First-principles data

Compound  Space group  Theory  Result
CdBeSe2  Pna21  DFT-HSE06  computed direct gap Eg^dir 2.82 eV; computed SOC-corrected band gap 2.69 eV; computed minimum direct band gap with spin-orbit coupling 2.69 eV
ZnAuCuTi  F-43m  DFT-r2SCAN  position of the reflectivity dip 500 nm; reflectivity at the dip 37 %
Zr6ON  R32  DFT-r2SCAN  DOS at the Fermi level 0.72 per eV per atom
Bi4HfScCa2  P2/m  r²SCAN+rVV10  B0 52 GPa
CuAg2CaF6  P2_1/c  DFT-r2SCAN  G-modulus 19.5 GPa; Young modulus 53.7 GPa; negative ratio of transverse to axial strain 0.38; mass per unit volume 5.22 g/cm^3; bulk modulus −V(∂P/∂V) 70.6 GPa; elastic anisotropy (universal index) 0.54
Os2Ti5  R-3m  DFT-r2SCAN  average QTAIM charge of Ti 0.95 e; average QTAIM charge of Os -2.38 e
Au3Mg2Y3  P6_3/mcm  DFT-r2SCAN  R at λ = 450 nm 48 %; R at λ = 550 nm 61 %; R at λ = 633 nm 64 %; R at λ = 650 nm 64 %
MoHf6Sb2  P-62m  DFT-r2SCAN  ⟨V_Bader⟩(Hf) 17.7 Å^3; ⟨V_Bader⟩(Mo) 26.0 Å^3; ⟨V_Bader⟩(Sb) 29.9 Å^3
Cs2NaSmCl6  Fm-3m  r²SCAN+rVV10  electric field gradient (EFG) Vzz at cesium nuclei 0.00 ×10²¹ V/m²; electric field gradient (EFG) Vzz at sodium nuclei 0.00 ×10²¹ V/m²; electric field gradient (EFG) Vzz at samarium nuclei 0.00 ×10²¹ V/m²; electric field gradient (EFG) Vzz at chlorine nuclei 2.41 ×10²¹ V/m²; chlorine electric field gradient (EFG) asymmetry parameter 0.00; abs(CQ) for Cl 4.77 MHz
zinc-blende MgSe  F-43m  r²SCAN+rVV10  electron effective mass 0.22 m₀
BaBi15Ti12O48  P1  DFT-r2SCAN  energy above the hull (EAH) 11 meV/atom; E_coh 5.34 eV atom⁻¹; mass per unit volume 7.76 g/cm^3; SOC-corrected formation energy -2.230 eV atom⁻¹
Co9ZrHf2  R-3m  DFT-r2SCAN  μ0M 0.82 T; spin polarization P at the Fermi energy -51 %